First-principles data

formula	system	theory	remark	shortest Al–O bond length [Å]	longest Al–O bond length [Å]	interatomic distance of the Al-N bond (substrate to adsorbate) [Å]
bare α-Al2O3(0001)	surface Al atom (bonded to 3 O, and to N of the adsorbate; 0.4 Å above the adsorbate-free surface's top heavy atom; one of 2 alike) beside the adsorbed product of the step Hf(NEtMe)4 → Hf(NEtMe)3* + NEtMe*, coverage 0.73 per nm²	r²SCAN+rVV10	the product may have lower forms	1.71	1.78	1.93